| formula | system | theory | remark | ionisation energy I (mean of top and bottom faces) [eV] | EA (average of both surfaces) [eV] | calculated bandgap (counting any surface states) [eV] |
|---|---|---|---|---|---|---|
| Pca2_1 ZrO2 (010) slab in vacuum (2 cation layers) | polar c axis, bare surfaces | r²SCAN+rVV10 | not checked against measurements; the film left that phase as it relaxed, and what it became depends on the search; the k-mesh can miss a band edge | 7.46 | 3.02 | 4.43 |